DFT results

When Y on Hf's site next to Y on Hf's site in HfO2 (space group Pca21) (charge -1, spin 1/2, about C1 symmetry) is calculated with r2SCAN on HSE06 geometries (remark: this charge is never the stable one; the electron may be partly the host's own), the net spin magnetization summed over all Hf sites is -0.04 electrons, the net spin magnetization summed over all O sites is 1.04 electrons and the net spin magnetization summed over all Y sites is 0.00 electrons.